Task: estimate the r²SCAN result for hexagonal Ta₃NbZn₁₂ [P6̄m2, No. 187].
Answer: DOS within ~0.4 eV of EF 0.502 states/eV per atom and mixing enthalpy with respect to P6̄m2 TaZn₃ and P6̄m2 NbZn₃ 1.787 meV atom⁻¹

Q: What does GGA-PBEsol give for trigonal YScSb₂ [P3̄m1, No. 164]?
A: The elastic stiffness coefficient c13 is 48.64 GPa, the elastic stiffness coefficient c33 is 135.7 GPa, the elastic stiffness coefficient c44 is 60.06 GPa, the isotropic Poisson ratio (VRH) is 0.261, the longitudinal wave velocity of the polycrystalline aggregate is 4.551 km/s and the polycrystalline transverse sound velocity is 2.589 km/s.

Task: estimate the HSE result for a neutral copper-on-zinc antisite (site 1 of 3) in tetragonal MgLa₂Cu₃Zn₄ [P4̄m2, No. 115] (40-atom host supercell, chemical potentials taken from the elemental phases) (remark: doubtful: it includes the strain energy of another functional's geometry).
Answer: ΔEf 0.31 eV

Q: What does GGA-PBEsol give for a cubic Li₂MgIn(110) slab [Fm3̄m, No. 225] (14.1 Å thick layer)?
A: The E_vac − EF is 3.80 eV.

Task: estimate the GGA-PBEsol result for a neutral vacant nitrogen site in trigonal Ti₆CN [P3̄1c, No. 163] (48 atoms/cell).
Answer: DOS within ~0.4 eV of EF 0.979 states/eV per atom

Task: estimate the AM05 result for a rhombohedral PbCdSTe(112̄0) slab [R3m, No. 160] (4.2 Å thick layer).
Answer: calculated band-gap energy 1.76 eV

Task: estimate the HSE result for a neutral Zn vacancy (site 1 of 3) in CaZn11 [I41/amd] (24-atom cell).
Answer: DOS within ~0.4 eV of EF 0.194 states/eV per atom

Q: What does GGA-PBEsol give for gadolinium incorporated on the lanthanum sublattice in hexagonal LaTiGe₃ [P6₃/mmc, No. 194] (substituted fraction x = 1/6)?
A: The DOS within ~0.4 eV of EF is 0.363 states/eV per atom, the spin polarisation of the electronic states near the Fermi level is -13.44 %, the cell spin magnetic moment is 6.936 Bohr magnetons and the maximum site-projected spin moment is 6.897 Bohr magnetons.

Task: estimate the HISS result for tetragonal Hf₃Ti₂N₅ [I4/mmm, No. 139].
Answer: DOS within ~0.2 eV of EF 0.322 states/eV per atom

Task: estimate the HSEsol+SOC result for a rhombohedral BaPd₂Ga(112̄0) slab [R3̄m, No. 166] (8.8 Å thick layer) (remark: doubtful: it includes the strain energy of another functional's geometry).
Answer: surface energy 0.92 J/m²

Task: estimate the HSE result for a (010) film of CaMgO2 (about 9 Å thick, with Cd for the outermost Mg).
Answer: EA 1.35 eV

Task: estimate the HSE result for the (010) surface of LuMoO4Cl [P-1] (11.9 Å film).
Answer: average distance from each atom to its closest neighbor 1.928 angstrom, extent of the slab's atomic coordinates along the surface normal 12.95 angstrom and separation of the closest pair of atoms 1.725 angstrom